{"compound": "orthorhombic TaMoSi", "space_group": "Ima2, No. 46", "system": "(010) surface plane, 6.0 Å slab", "method": "GGA-PBEsol", "surface energy σ [J/m²]": 3.15}